r2SCAN+rVV10//rev-vdW-DF2 run on O2 dissociation (O2* → 2 O*) on Ir(111) with 3.1 preadsorbed acac ligands per nm², 1.61 nm² cell, acac: acetylacetonate (remark: the same calculation in rev-vdW-DF2 missed its lab check on clean surfaces' barriers; the layer has a lower arrangement that the search missed; counts from the reactant's rearranged layer; the search may have missed a lower arrangement of the layer; the clean surface's cell may differ in width) finished: energy of the transition state less that on the clean surface, both relative to the gas = -0.03 eV
optB88-vdW//rev-vdW-DF2 run on dissociation of adsorbed (CH3)2NNH2 into adsorbed CH3N(CH2)NH2 and H on (CH3)3CN-precovered Mo(110) (2.9 (CH3)3CN per nm²), slab cell with a surface area of 1.75 nm² (remark: the same calculation in rev-vdW-DF2 missed its lab check on clean surfaces' barriers; the clean surface's cell may differ in width) finished: energy of the transition state less that on the clean surface, both relative to the gas = 1.14 eV
r2SCAN+rVV10//rev-vdW-DF2 run on elementary step SiH3Cl* → SiH3* + Cl* on the Co/Si-terminated CoSi(100) surface precovered by 1.3 iPr-amd nm⁻², 1.56 nm² cell, iPr-amd: N,N'-diisopropylacetamidinate (remark: the same calculation in rev-vdW-DF2 missed its lab check on clean surfaces' barriers; the barrier may be too high, as the path starts above the reactants' lowest state; the slab's lower magnetic state isn't used; the clean surface's value is doubtful; the clean surface's cell may differ in width) finished: energy of the transition state less that on the clean surface, both relative to the gas = 0.02 eV
rev-vdW-DF2 run on bond cleavage in CH3CH(CH3)OH* to yield CH3C(CH3)OH* and H* on Ru(0001) with an acetylacetonate adlayer of 2.5 ligands nm⁻², 1.59 nm² cell, acac: acetylacetonate (remark: this method missed its lab check on clean surfaces' barriers; the barrier may be too high, as the path starts above the reactants' lowest state; the clean surface's cell may differ in width) finished: energy of the transition state less that on the clean surface, both relative to the gas = 0.69 eV
optB88-vdW//rev-vdW-DF2 run on dissociation of adsorbed RhCl3 into adsorbed RhCl2 and Cl on Si-precovered Rh(111) (9.9 Si atoms per nm²), slab cell with a surface area of 1.01 nm² (remark: the same calculation in rev-vdW-DF2 missed its lab check on clean surfaces' barriers; the clean surface's value is doubtful) finished: energy of the transition state less that on the clean surface, both relative to the gas = -1.68 eV
RPBE//rev-vdW-DF2 run on reaction Ti(CH3)Cl3* → Ti(CH2)Cl3* + H* on Al-terminated γ-TiAl(110) precovered with 8.8 Cl per nm², slab cell with a surface area of 1.37 nm² (remark: the layer has a lower arrangement that the search missed; the surface itself rearranges; counts from the reactant's rearranged layer; the search may have missed a lower arrangement of the layer; may include a further rebuilding of the surface; the layer is metastable; it binds differently on the clean surface) finished: energy of the transition state less that on the clean surface, both relative to the gas = 2.10 eV
r2SCAN+rVV10//rev-vdW-DF2 run on the reaction Ni(acac)2* → Ni(CH3C(O)CHC(CH2)O)(acac)* + H* on Ni/Si-terminated NiSi(111) precovered with 7.8 Ni per nm², 1.54 nm² cell, acac: acetylacetonate (remark: the same calculation in rev-vdW-DF2 missed its lab check on clean surfaces' barriers; it binds differently on the clean surface) finished: energy of the transition state less that on the clean surface, both relative to the gas = 0.04 eV
r2SCAN+rVV10//rev-vdW-DF2 run on fragmentation of surface-bound SiH3N(CH3)2 into N(CH3)2 and SiH3 adsorbates on Si-terminated Mo3Si(110) after preadsorption of 16.3 × 10¹⁴ O atoms/cm², slab cell with a surface area of 1.35 nm² (remark: the same calculation in rev-vdW-DF2 missed its lab check on clean surfaces' barriers; the barrier may be too high, as the path starts above the reactants' lowest state; the surface itself rearranges; counts from the reactant's rearranged layer; the top may be too high, as its layer is in a higher form than the reactant's; the search may have missed a lower arrangement of the layer; may include a further rebuilding of the surface; it binds differently on the clean surface) finished: energy of the transition state less that on the clean surface, both relative to the gas = 0.87 eV
optB88-vdW//rev-vdW-DF2 run on reaction Ru(CO)4* → Ru(CO)3* + CO* on Ru/Si-terminated CsCl-type RuSi(110) precovered with 3.1 N(CH3)2 per nm², slab cell with a surface area of 0.97 nm² (remark: the same calculation in rev-vdW-DF2 missed its lab check on clean surfaces' barriers; the surface itself rearranges; the clean surface's value is doubtful) finished: energy of the transition state less that on the clean surface, both relative to the gas = 0.31 eV
rev-vdW-DF2 run on the reaction Si2H6* + Cl* → SiH3SiH2* + HCl* on Si-terminated NbSi2(10-12) precovered with 9.1 Cl per nm², 1.53 nm² cell (remark: this method missed its lab check on clean surfaces' barriers; the layer has a lower arrangement that the search missed; the barrier may be too high, as the path starts above the reactants' lowest state; the surface itself rearranges; the layer rearranges into a higher form than its reference, and a lower one may exist; the search may have missed a lower arrangement of the layer; may include a further rebuilding of the surface; it binds differently on the clean surface) finished: energy of the transition state less that on the clean surface, both relative to the gas = 2.09 eV
r2SCAN+rVV10//rev-vdW-DF2 run on transfer of one hydrogen atom from Ni(CH2CHCH2)2* to the surface, leaving Ni(CH2CHCH2)(CH2CHCH)*, on NiAl(110) (Al/Ni-terminated, 2.1 preadsorbed CH2CHCH2/nm²), slab cell with a surface area of 0.94 nm² (remark: the same calculation in rev-vdW-DF2 missed its lab check on clean surfaces' barriers; it binds differently on the clean surface) finished: energy of the transition state less that on the clean surface, both relative to the gas = 0.43 eV
r2SCAN+rVV10//rev-vdW-DF2 run on the reaction SiH3N(CH3)2* → SiH2N(CH3)2* + H* on Si-terminated TaSi2(10-12) precovered with 17.7 Ta per nm², 1.53 nm² cell (remark: the same calculation in rev-vdW-DF2 missed its lab check on clean surfaces' barriers; the layer has a lower arrangement that the search missed; the clean surface's value is doubtful) finished: energy of the transition state less that on the clean surface, both relative to the gas = -2.14 eV
r2SCAN+rVV10//rev-vdW-DF2 run on reaction Pt(CH3)3(Cp)* → Pt(CH2)(CH3)2(Cp)* + H* on Si-terminated PtSi(011) (axes b < a < c) precovered with 3.8 N(CH3)2 per nm², slab cell with a surface area of 1.58 nm² (remark: the same calculation in rev-vdW-DF2 missed its lab check on clean surfaces' barriers; it binds differently on the clean surface) finished: energy of the transition state less that on the clean surface, both relative to the gas = 0.79 eV
rev-vdW-DF2 run on the reaction SiH2I2* → SiHI2* + H* on Si-terminated tetragonal WSi2(112) precovered with 5.6 I per nm², 1.24 nm² cell (remark: this method missed its lab check on clean surfaces' barriers; the layer has a lower arrangement that the search missed; the barrier may be too high, as the path starts above the reactants' lowest state; the surface itself rearranges; the layer rearranges into a higher form than its reference, and a lower one may exist; may include a further rebuilding of the surface; a lower path, on which other bonds change too, may exist; it binds differently on the clean surface) finished: energy of the transition state less that on the clean surface, both relative to the gas = 2.27 eV